{"compound": "Cs2LiRhCl6", "space_group": "P-3m1, #164", "system": "sulfur on the chlorine site (S_Cl), 1 in 18", "method": "r2SCAN", "substitution energy [eV]": 2.25}